DFT results

Within DFT (r2SCAN), SiC (carborundum) (space group #186) (wurtzite structure, in tension along [10-10], other stresses relaxed) is found to have a lateral strain ε_lat parallel to [-12-10] at 15% axial extension of -1.3 %, a lateral strain ε_lat parallel to [-12-10] at 17.5% axial extension of -1.3 % and a lateral strain ε_lat parallel to [-12-10] at 20% axial extension of -1.2 %.
Within DFT (r2SCAN), V2AlC (space group P63/mmc) (MAX-phase structure, in tension along [2-1-10], other stresses relaxed) (remark: run without spin, though a magnetic state lies lower at the highest stress) is found to have a lateral strain ε_lat parallel to [0001] at 1% axial extension of -0.3 %, a lateral strain ε_lat parallel to [0001] at 2.5% axial extension of -0.6 %, a lateral strain ε_lat parallel to [0001] at 5% axial extension of -1.3 %, a lateral strain ε_lat parallel to [0001] at 7.5% axial extension of -1.9 %, a lateral strain ε_lat parallel to [0001] at 10% axial extension of -2.6 % and a lateral strain ε_lat parallel to [0001] at 12.5% axial extension of -3.4 %.